Co3Pt4Ni (space group I4/mmm) by MACE-MPA-0 (machine-learned potential) -> GH 102.1 GPa, Hill-averaged Young's modulus 267.2 GPa, elastic stiffness coefficient c11 345.9 GPa, elastic stiffness coefficient c12 192.6 GPa, elastic stiffness coefficient c13 186.1 GPa, elastic stiffness coefficient c33 284.6 GPa
MoNi2, film with its surfaces parallel to the (001) planes, ~11 Å thick, outermost Ni replaced by Co by DFT-LDA -> DOS within ~0.2 eV of EF 1.318 states/eV per atom, electron spin polarization in an energy window around EF -17.97 %, maximum site-projected spin moment 0.652 μ_B
molybdenum trioxide-II (space group P21/m), Pt_Mo defect, x_Pt = 25% by EV93 -> calculated occupied-unoccupied gap 0.000 eV
PdTeO3 (space group P21/m) by HISS+SOC -> calculated VBM–CBM gap 2.98 eV
FeCo6Ni5 (001) surface (space group Immm), 10.3-Å-thick slab by r²SCAN -> surface energy per unit area 2.45 J/m²
orthorhombic SrCuO2, Al_Cu defect, 1 in every 8 substituted by GGA-PBEsol -> ΔE_sub -3.74 eV
CsCaMnCl6 (space group C2) by HSE -> closest atom–atom distance 2.299 Å
FeNiTe (space group P-3m1) by DFT-LDA -> V/N 16.5 Å³/atom
Nb8Mo, (110) film, about 14 Å thick, with Ti for the outermost Nb by r²SCAN -> calculated VBM–CBM gap 0.00 eV
MgTl2SiSe4 (space group I-42m), Bi substituting for Se, 1 in 16 by GGA-PBEsol (remark: doubtful) -> ΔE_sub 2.25 eV
ordered Ga0.4Al0.6As0.6Sb0.4 (space group I-4m2) by PET-MAD-S 1.6 (machine-learned potential) -> frequency of the lowest Γ-point optical mode (negative values denote imaginary frequencies) 55.03 1/cm
ordered Zr0.5Ti0.5AsTe (space group Imm2) by TM -> DOS within ~0.2 eV of EF 0.114 states/eV per atom